crystal  symmetry  case  theory  remark  surface energy [J/m^2]
tetragonal SrAg2Au4(101)  I4/mmm, No. 139  -  r²SCAN  -  0.9
Ag2Se3  Fdd2  (110) surface  r2SCAN+rVV10  -  0.4
Mn2In2Ge  P-3m1  (01-11) surface  r²SCAN  -  0.8
Y2CoAl8  P4/mmm  (112) surface, no spin  r²SCAN  -  1.4
tetragonal Sr4Bi2O(110)  I4mm, No. 107  -  r2SCAN+rVV10  -  0.7
orthorhombic HoRu2B2(101)  Fddd, No. 70  -  r²SCAN  -  2.1
monoclinic LaMoO4(110)  P21/c, No. 14  -  r²SCAN  perhaps lowered by a distortion  0.7
orthorhombic Sr2Au5Zn5(112)  Pmmm, No. 47  -  r²SCAN  -  0.9